With r²SCAN, we obtain for the (110) surface of Co1 Ga4 Sc5 (P4/mmm) (film thickness 6.8 Å) an average nearest-neighbor distance of 2.825 angstrom, a film thickness t from the outermost nuclear positions of 4.757 angstrom and a shortest interatomic distance d_min of 2.572 angstrom.
Calculations on the (110) surface of Au1 Cu1 Pt4 (P4/mmm) (film thickness 5.9 Å) with r²SCAN yield an average nearest-neighbor distance of 2.675 angstrom, a film thickness t from the outermost nuclear positions of 4.331 angstrom and a shortest interatomic distance d_min of 2.586 angstrom.
With r²SCAN, we obtain for the (11-20) surface of Ag6 Cu1 (R-3) (film thickness 11.2 Å) an average nearest-neighbor distance of 2.756 angstrom, a film thickness t from the outermost nuclear positions of 10.47 angstrom and a shortest interatomic distance d_min of 2.724 angstrom.
With GGA-PBEsol, we obtain for a (10-10) film of La1 Ru1 Zn1 (ca. 12 Å thick, in the ordered crystal's own setting, outermost La sites occupied by Pr) an average nearest-neighbor distance of 2.608 angstrom, a thickness t measured between outermost atomic centres of 10.40 angstrom and a minimum distance d_min from a substitution site to any atom in the rest of the slab of 2.269 angstrom.
Calculations on the (111) surface of Hf6 In2 S1 (Fm-3m) (film thickness 21.0 Å) with r²SCAN yield an average nearest-neighbor distance of 2.635 angstrom, a film thickness t from the outermost nuclear positions of 18.74 angstrom and a shortest interatomic distance d_min of 2.433 angstrom.
With GGA-PBEsol, we obtain for a (100) film of In1 Zn1 Zr2 (approximately 11 Å in thickness, {110}-oriented in the parent tetragonal frame, gallium in place of the outermost indium) an average nearest-neighbor distance of 2.904 angstrom, a thickness t measured between outermost atomic centres of 8.543 angstrom and a minimum distance d_min from a substitution site to any atom in the rest of the slab of 2.888 angstrom.
Calculations on a (010) film of NbW (about 11 Å thick ({100} on the underlying cubic axes), with Mo for the outermost W) with GGA-PBEsol yield an average nearest-neighbor distance of 2.657 angstrom, a thickness t measured between outermost atomic centres of 9.732 angstrom and a minimum distance d_min from a substitution site to any atom in the rest of the slab of 2.474 angstrom.
With r²SCAN, we obtain for the (101) surface of PdAuIn4 (P4/mmm) (7.4 Å film) an average nearest-neighbor distance of 2.779 angstrom, a film thickness t from the outermost nuclear positions of 5.731 angstrom and a shortest interatomic distance d_min of 2.757 angstrom.